First-principles data

| Formula | Symmetry | Case | Method | Remark | Result |
|---|---|---|---|---|---|
| Ni3Al | Pm-3m | interstitial Cl, another low site, Cl next to 6 Ni, host Ni displaced off the lattice sites, 1.21 Å from the nearest ideal Ni site | r²SCAN | run without spin, though r2SCAN would give the crystal moments | shortest Cl-Ni distance 1.99 Å |
| CsCl-type NiAl Σ3 (112)[1-10] symmetric tilt boundary with Cl replacing Ni | - | areal solute density 4.98 atoms/nm² | r²SCAN | - | shortest Cl-Ni distance 2.33 Å; shortest Cl-Al distance 2.37 Å; Bader charge of the Cl solute -1.17 e; expansion normal to the boundary, relative to the clean one 0.41 Å |
| Ni | Fm-3m | chlorine interstitial, FM order, global-minimum site, CN(Cl–Ni) = 6 | RPBE | - | shortest Cl-Ni distance 2.07 Å; distance of Cl from the nearest ideal Ni site 1.78 Å |
| NiSi (nickel silicide) | Pnma | one Cl atom captured by the Si monovacancy, chlorine with 6 Ni in its first coordination shell | r²SCAN | - | shortest Cl-Ni distance 2.22 Å; distance of Cl from the nearest ideal Si site (a vacated one) 0.28 Å |